DFT results

According to DFT-PBEsol, AlZnTi<sub>3</sub>(1 1 0) (space group Cmcm) (7.6 Å film) has a surface energy γ of 2.10 J/m^2. According to PET-MAD-S 1.6 (machine-learned potential), CuPdPtHf(1 0 0) (space group I-4m2) (7.9 Å film) has a surface energy γ of 2.16 J/m^2. At the DFT-r2SCAN level, AlY<sub>8</sub>(1 0 1) (space group I4/mmm) (8.7 Å film) (remark: doubtful: it includes the strain energy of another functional's geometry) shows a surface energy γ of 1.08 J/m^2. At the DFT-PBEsol level, CoRuScP<sub>2</sub>(1 0 0) (space group I-4m2) (3.8 Å film) shows a surface energy γ of 1.98 J/m^2. At the DFT-HSE06 level, the (100) surface of BaMgS2 (space group Pmmn) (12.5 Å film) shows a surface energy γ of 0.60 J/m^2. According to PET-OMAD-S (machine-learned potential), Pb<sub>6</sub>Se<sub>5</sub>Te(10-10) (space group P-3m1) (3.8 Å film) has a surface energy γ of 0.47 J/m^2. According to DFT (LDA), AlNiNO(1 0 0) (space group P4/nmm) (7.1 Å film) (remark: doubtful: it includes the strain energy of another functional's geometry) has a surface energy γ of 1.08 J/m^2. At the DFT (LDA) level, CuScOS(1 0 0) (space group P4/nmm) (12.6 Å film) shows a surface energy γ of 1.16 J/m^2. At the DFT-HSE06 level, Au<sub>2</sub>PdHf(0 0 1) (space group Pmmn) (10.0 Å film) (remark: doubtful: it includes the strain energy of another functional's geometry) shows a surface energy γ of 1.42 J/m^2. According to LAK, the (100) surface of B3N2As (space group I-4m2) (4.2 Å film) (remark: doubtful: it includes the strain energy of another functional's geometry) has a surface energy γ of 0.89 J/m^2. At the r2SCAN+D3(BJ) level, Zn<sub>2</sub>AgMg(1 0 0) (space group I-4m2) (4.1 Å film) shows a surface energy γ of 1.12 J/m^2. According to DFT-r2SCAN, the (11-20) surface of Y3N2 (space group R-3m) (5.2 Å film) has a surface energy γ of 1.55 J/m^2. At the DFT-PBEsol level, LiCsI<sub>2</sub>(0 0 1) (space group P4/nmm) (10.5 Å film) shows a surface energy γ of 0.07 J/m^2. At the DFT-r2SCAN level, the (101) surface of PtPd2Al (space group I4/mcm) (8.9 Å film) shows a surface energy γ of 1.63 J/m^2. At the MACE-MPA-0 (machine-learned potential) level, the (0001) surface of MgMn2F6 (space group R-3) (10.1 Å film) shows a surface energy γ of 0.18 J/m^2. According to DFT-HSE06, Ac<sub>2</sub>S<sub>2</sub>Te(11-20) (space group P-3m1) (9.7 Å film) has a surface energy γ of 0.64 J/m^2. At the DFT-HSE06 level, the (110) surface of TaWGe2Si2 (space group P4/mmm) (6.9 Å film) (remark: doubtful: it includes the strain energy of another functional's geometry) shows a surface energy γ of 2.26 J/m^2. According to rev-vdW-DF2, AgBaSbSe<sub>3</sub>(1 1 0) (space group P2<sub>1</sub>/m) (11.3 Å film) (remark: doubtful: it includes the strain energy of another functional's geometry) has a surface energy γ of 0.53 J/m^2. At the PET-OMat-S (machine-learned potential) level, Pb<sub>4</sub>BaSe<sub>5</sub>(0 1 0) (space group Immm) (12.4 Å film) shows a surface energy γ of 0.14 J/m^2. According to DFT-r2SCAN, the (11-20) surface of Cd2HgSe2Te (space group P3m1) (6.6 Å film) has a surface energy γ of 0.28 J/m^2. According to TM, Cd<sub>4</sub>NaP<sub>3</sub>(11-20) (space group R-3m) (6.5 Å film) (remark: doubtful: it includes the strain energy of another functional's geometry) has a surface energy γ of 0.69 J/m^2. According to DFT-PBEsol, GaNiTi(10-10) (space group P-62m) (11.6 Å film) has a surface energy γ of 2.41 J/m^2. According to DFT-PBEsol, PdSr<sub>2</sub>(1 0 0) (space group I4/mcm) (14.9 Å film) has a surface energy γ of 0.41 J/m^2. At the DFT-r2SCAN level, NiY<sub>2</sub>F<sub>8</sub>(0 0 1) (space group C2/m) (8.6 Å film) shows a surface energy γ of 0.77 J/m^2. At the PET-MAD-S 1.6 (machine-learned potential) level, RaPo<sub>3</sub>(1 0 0) (space group P4/mbm) (16.5 Å film) shows a surface energy γ of 0.22 J/m^2. According to DFT-HSE06, ScLaSe<sub>2</sub>(11-20) (space group R-3m) (11.9 Å film) (remark: doubtful: it includes the strain energy of another functional's geometry) has a surface energy γ of 0.81 J/m^2. At the DFT-HSE06 level, CrK<sub>3</sub>H<sub>6</sub>(1 1 0) (space group Fm-3m) (11.9 Å film) shows a surface energy γ of 0.35 J/m^2. According to SevenNet-l3i5 (machine-learned potential), Co<sub>2</sub>MgB<sub>2</sub>(1 0 0) (space group I4/mmm) (3.4 Å film) has a surface energy γ of 1.94 J/m^2. At the PBEsol+D3(BJ) level, CaSrNI(11-20) (space group R-3m) (3.9 Å film) (remark: doubtful: it includes the strain energy of another functional's geometry) shows a surface energy γ of 0.73 J/m^2. At the DFT-PBEsol level, Cu<sub>2</sub>CoRu(1 1 0) (space group P4/mmm) (7.1 Å film) shows a surface energy γ of 2.34 J/m^2. At the DFT-HSE06 level, Eu<sub>2</sub>O<sub>2</sub>S(10-11) (space group P-3m1) (8.9 Å film) (remark: doubtful: it includes the strain energy of another functional's geometry) shows a surface energy γ of 1.58 J/m^2. At the PET-OMat-S (machine-learned potential) level, Ni<sub>7</sub>Ti<sub>6</sub>(10-11) (space group R-3m) (4.0 Å film) shows a surface energy γ of 2.25 J/m^2.